1. O7Pb2Ru2 (space group P2/c): r²SCAN elongation of the Wulff shape 1.03